* zinc-blende ZnSe [F4̄3m], Zn-site In (In_Zn): HSE06 (remark: shallow levels aren't counted) energetically favoured charge state throughout the gap 1 e
* NiAs-type IrSn [P6₃/mmc]: r2SCAN ΔH_f -0.25 eV/atom
* LiCoF₄ [P2₁/c], (010) slab, outermost layer F, subsurface F and LiCo, from the bulk band edges: r²SCAN+U electron affinity (EA) 7.08 eV
* HfZrO₄ [P2₁], O monovacancy (V_O), 2a position (0.43, 0.14, 0.37), optimal growth conditions for forming this defect: r²SCAN with HSE06 band edges (remark: further charges may be stable) defect formation energy ΔH_D,q (q = +2, E_F = E_V) -6.36 eV, defect formation energy ΔH_D,q (q = +1, E_F = E_V) -2.84 eV, defect formation energy ΔH_D,q (q = 0, E_F = E_V) 1.20 eV, defect formation energy ΔH_D,q (q = -1, E_F = E_V) 6.11 eV, defect formation energy ΔH_D,q (q = -2, E_F = E_V) 11.09 eV